Calculated properties

Sr3Nb2ZrO9 (P-3m1)
functional: PBEsol
calculated bandgap: 0.00 eV

Al4Te2SeS (P3m1), at 2 GPa
functional: HSE06@PBE
calculated bandgap: 1.33 eV